DFT results

crystal	case	method	remark	result
bare (110) face of molybdenum	reaction Mo(PhEt)2 → C16H19Mo* + H* (by C-H scission; Mo(PhEt)2 = bis(ethylbenzene)molybdenum), A = 1.12 nm² per cell	RPBE//r2SCAN+rVV10	r2SCAN+rVV10 missed its lab check on barriers; a lower path may exist; crowded by its periodic images; the adsorbed molecule has a nearly broken bond	activation energy from the adsorbed state 0.13 eV
a 2-atom Ir cluster on bare NiAl(110)	unreacted with the surface	r2SCAN+rVV10	this method missed its lab check	energy of the heaped or upright form less the flat-lying form 2.67 eV
Sn-doped antipolar orthorhombic Pbca HfO2 with 18.8% of the cation sites occupied by Sn	σ = 0, single SQS configuration, Hf26Sn6O64	r2SCAN+rVV10	-	Q_Bader(Sn), mean 2.60 e; Q_Bader(Hf), mean 2.73 e; Q_Bader(O), mean -1.35 e
unsupported (111) nanosheet of 3 cation layers taken from the cubic P-43m polymorph of HfO2	adsorbates: none, symmetry: constrained	HSE06 on r2SCAN+rVV10 geometries	this method missed its lab check; keeps its phase only while its symmetry is held; the k-mesh can miss a band edge	bulk-based ionization potential (IP) of the surface with higher E_vac 8.39 eV; ionization energy from the bulk VBM at the surface with the lower vacuum level 8.36 eV